Within DFT-r2SCAN, Al-substituted Mo site at the tetragonal MoSi2(110)–β-Si3N4(0001) coincidence-lattice interface (substituting on the most compressed Mo site, one solute atom per 0.53 nm², matched at 3:1 surface cells, rotated by 29.9°, Si3N4 strained by 3.1% and 2.8%) (remark: not checked against measurements; an idealized interface, with no sites tried inside the Si3N4) is found to have a segregation energy E_seg (zero: solute substituting in bulk MoSi2, negative: bound) of -3.04 eV.
Within DFT-r2SCAN, Ti replacing Mo at the coincidence heterointerface of the tetragonal polymorph of MoSi2, (110) face, and the Ta-terminated (0001) face of WC-prototype TaN (one solute atom per 0.71 nm², matched at 4:9 surface cells, rotated by 0.1°, TaN strained by 2.8% and 2.5%) (remark: not checked against measurements; an idealized interface, with no sites tried inside the TaN) is found to have an impurity segregation energy at the most favourable site with respect to a substitutional lattice site in bulk MoSi2 (negative = exothermic) of -0.48 eV.